{"formula": "θ-Al2O3", "sg": "C2/m", "case": "Si on Al's site next to a vacancy of O, charge 0, at a 3-fold site of O, C1 symmetry, atom: the defect's Si, with 3 O and 1 Al as neighbours", "xc": "r2SCAN", "single-atom spring constant k_max along the stiffest direction with all other atoms clamped [eV/Å²]": 29.4, "second-largest eigenvalue of the single-atom Hessian (all other atoms frozen) [eV/Å²]": 26.7, "on-site force constant along the softest direction (all other atoms fixed) [eV/Å²]": 18.1}
{"formula": "sphalerite-type CdTe", "case": "(V_Te + Hᵢ) complex, charge -1, C2v symmetry, atom: the defect's H, with 2 Cd as neighbours", "xc": "r2SCAN", "remark": "the cell may be too small", "single-atom spring constant k_max along the stiffest direction with all other atoms clamped [eV/Å²]": 5.47, "second-largest eigenvalue of the single-atom Hessian (all other atoms frozen) [eV/Å²]": 1.21, "on-site force constant along the softest direction (all other atoms fixed) [eV/Å²]": 0.86, "harmonic ZPE(H) − ZPE(D) [meV]": 41}
{"formula": "wurtzite AlN", "sg": "P6₃mc", "case": "(O_N + V_Al) complex, charge 0, Cs symmetry, atom: the defect's O, with 3 Al as neighbours", "xc": "r2SCAN", "remark": "the ground state's spin is unsure", "single-atom spring constant k_max along the stiffest direction with all other atoms clamped [eV/Å²]": 22.4, "second-largest eigenvalue of the single-atom Hessian (all other atoms frozen) [eV/Å²]": 20.7, "on-site force constant along the softest direction (all other atoms fixed) [eV/Å²]": 8.21}
{"formula": "cubic ZnSe", "case": "(In_Zn + Li_Zn) complex, charge 0, Cs symmetry, atom: the defect's Li, with 4 Se as neighbours", "xc": "r2SCAN", "single-atom spring constant k_max along the stiffest direction with all other atoms clamped [eV/Å²]": 3.97, "second-largest eigenvalue of the single-atom Hessian (all other atoms frozen) [eV/Å²]": 3.86, "on-site force constant along the softest direction (all other atoms fixed) [eV/Å²]": 3.28}
{"formula": "alpha-GaN", "case": "(B_Ga + Nᵢ) complex, charge +3, Cs symmetry, atom: the defect's N, with 2 N and 1 B as neighbours", "xc": "r2SCAN", "single-atom spring constant k_max along the stiffest direction with all other atoms clamped [eV/Å²]": 61.5, "second-largest eigenvalue of the single-atom Hessian (all other atoms frozen) [eV/Å²]": 44.6, "on-site force constant along the softest direction (all other atoms fixed) [eV/Å²]": 21.5}
{"formula": "tungstenite (WS₂)", "sg": "P6₃/mmc", "case": "(Cl_S + Hᵢ) complex, 2H polytype, at the measured lattice, charge 0, Cs symmetry, atom: the defect's H, with 1 W and 1 Cl as neighbours", "xc": "r2SCAN", "single-atom spring constant k_max along the stiffest direction with all other atoms clamped [eV/Å²]": 20.2, "second-largest eigenvalue of the single-atom Hessian (all other atoms frozen) [eV/Å²]": 2.21, "on-site force constant along the softest direction (all other atoms fixed) [eV/Å²]": 1.45, "harmonic ZPE(H) − ZPE(D) [meV]": 67}
{"formula": "monoclinic HfO2", "sg": "P21/c", "case": "La on Hf's site next to Si on Hf's site, charge -1, C1 symmetry, atom: the defect's Si, with 4 O as neighbours", "xc": "r2SCAN", "remark": "the structure may be metastable in r2SCAN", "single-atom spring constant k_max along the stiffest direction with all other atoms clamped [eV/Å²]": 39.9, "second-largest eigenvalue of the single-atom Hessian (all other atoms frozen) [eV/Å²]": 37.8, "on-site force constant along the softest direction (all other atoms fixed) [eV/Å²]": 31.9}
{"formula": "alpha-quartz GeO₂", "case": "(Si_Ge + Si_Ge) complex, charge 0, C1 symmetry, atom: the other of the defect's two Si, with 4 O as neighbours", "xc": "r2SCAN", "single-atom spring constant k_max along the stiffest direction with all other atoms clamped [eV/Å²]": 49.3, "second-largest eigenvalue of the single-atom Hessian (all other atoms frozen) [eV/Å²]": 44.3, "on-site force constant along the softest direction (all other atoms fixed) [eV/Å²]": 42.6}